Calculated properties

r2SCAN+rVV10 run on hexagonal LaCu2 (0001)/fcc Cu (111) interface finished: work of separation W_sep = 3.10 J/m^2, shortest interatomic distance across the interface = 2.45 Å, contact potential difference = -0.598 eV